Calculated properties

crystal  symmetry  case  functional  remark  zero phonon line (hole capture at charge -1) [eV]  classical barrier to nonradiative capture (hole capture at charge -1) [eV]  emission peak if radiative (hole capture at charge -1) [eV]
LaNbO4  I41/a  V on Nb's site  r²SCAN with HSE06 band edges  further charges may be stable  4.29  2.52  3.25